DFT results

| formula | symmetry | case | method | calculated Eg [eV] | lab value |
|---|---|---|---|---|---|
| Ga5Sb3S | P6_3/mcm | - | r²SCAN | 0.0 | - |
| Bi2MoO6 | Aea2 | - | GGA-PBEsol | 1.8 | Bi2MoO6 (Pca21): optical gap = 2.72 eV (direct transition assumed, diffuse reflectance Tauc plot) |
| ScGaAl2O6 | P-3m1 | ε_[0001] = +3%, uniaxial | GW (G0W0@PBE) | 5.4 | - |
| CrW3C2N2 | P-6m2 | - | PBEsol+DMFT | 0.0 | - |